Simulation summary

[DFT (r2SCAN)] Co3MnTa2 in R-3m, no. 166, (11-20) slab: specific surface energy = 2.9 J m-2
[DFT (r2SCAN)] magnesium orthogermanate in P4122, no. 91, (001) slab (remark: may be polar): specific surface energy = 2.0 J m-2